Computed values

A (10-10) film of AlAs (about 14 Å thick) was studied in HSE06@PBE, where its calculated VBM–CBM gap equals 2.14 eV.